Simulation summary

InGaZnO4 (amorphous), Zn atom (with a share of the trapped electrons; neighbours O at 1.98, 2.01 and 2.08 Å; nearest metal In at 2.71 Å; 1.56 Å from the defect) at an O vacancy (charge 0; the missing O was bonded to 3 In and 1 Zn; nearest metals Zn at 1.6 Å, In at 2.0 Å, In at 2.3 Å, In at 2.5 Å and Zn at 3.0 Å); HSE06 ΔSCF on r2SCAN geometries (remark: not checked against measurements; a learned potential made the glass); core-level Zn 2p binding-energy shift (relative to its element's mean in the defect-free film): 0.03 eV
wurtzite ZnO, Ir incorporated on the Zn sublattice, charge +3, atom: Zn with 3 O at 1.90 Å, 5.3 Å from the defect; PBEsol ΔSCF on r2SCAN geometries (remark: such values missed their lab check, which had only other elements); core-level Zn 2p binding-energy shift (relative to the perfect crystal): 1.57 eV
amorphous oxide with a metal composition of In:Ga:Zn = 3:1:1, Zn atom (neighbours O at 1.97, 2.03, 2.07 and 2.19 Å; H at 1.86 Å; nearest metal Zn at 2.96 Å; 1.79 Å from the defect) at an O vacancy holding one H (charge +1; as H on metal; the missing O was bonded to 2 In and 2 Zn; nearest metals Zn at 1.8 Å, In at 2.2 Å, Zn at 2.6 Å, In at 3.1 Å and Ga at 3.1 Å); r2SCAN ΔSCF (remark: not checked against measurements; a learned potential made the glass; without the cell's charged background, about 0.2 eV higher per unit of positive charge); core-level Zn 2p binding-energy shift (relative to its element's mean in the defect-free film): 0.14 eV
amorphous Ga-Zn oxide (Ga:Zn = 1:5), Zn atom (neighbours O at 1.98, 2.00 and 2.06 Å; H at 1.67 Å; nearest metal Zn at 2.88 Å; 1.67 Å from the defect) at an O vacancy holding one H (charge -1; as H on metal; the missing O was bonded to 1 Ga and 2 Zn; nearest metals Zn at 1.8 Å, Zn at 2.1 Å, Zn at 2.7 Å, Zn at 2.7 Å and Ga at 2.9 Å); LAK ΔSCF on r2SCAN geometries (remark: not checked against measurements; a learned potential made the glass; metals trap two of the electrons, and in HSE06 such forms are almost never as stable as charge +1; without the cell's charged background, about 0.2 eV higher per unit of positive charge); core-level Zn 2p binding-energy shift (relative to its element's mean in the defect-free film): -0.07 eV